At the r²SCAN level, ZrCu₂As₂ (space group P3̄m1) shows a density of states within about 0.4 eV of the Fermi level of 0.182 states/eV per atom.

At the HSE06 level, a neutral Zr interstitial in CoZr₆As₂ (space group P31m) (27-site supercell) shows a density of states within about 0.4 eV of the Fermi level of 0.599 states/eV per atom.

According to LDA, NbP (space group P2₁/m) has a density of states within about 0.4 eV of the Fermi level of 0.524 states/eV per atom.

At the r²SCAN level, Al at the Co position in CoCr₂ (space group I4/mmm) (1 in every 9 substituted) shows a density of states within about 0.4 eV of the Fermi level of 0.835 states/eV per atom.